Q: What does DFT (r2SCAN) give for orthorhombic Li1 Na3 S4 Zn2 (Imm2, No. 44) (ε = +2.4% along [100], all other strain components zero)?
A: The mean NN distance is 2.488 angstrom, the smallest first-neighbour distance of lithium is 2.310 angstrom and the longest Li bond length in the first coordination shell is 2.363 angstrom.

Q: What does PBE+D3(BJ) give for rhombohedral As1 H1 Se3 (R-3, No. 148) (at the lattice parameters of HAsS3)?
A: The mean NN distance is 2.022 angstrom and the mean first-shell distance at the Se site is 1.899 angstrom.

Q: What does DFT (r2SCAN) give for tetragonal Ag1 As2 Mn1 Sr1 (I-4m2, No. 119) (at the lattice parameters of SrCuMnAs2)?
A: The mean NN distance is 2.716 angstrom and the average Ag-site bond length (4 nearest neighbors) is 2.581 angstrom.

Q: What does DFT-PBE give for monoclinic O4 Si1 Ti1 (Cc, No. 9) (at the lattice parameters of GeSiO4)?
A: The mean NN distance is 1.691 angstrom and the average Ti-site bond length (4 nearest neighbors) is 1.817 angstrom.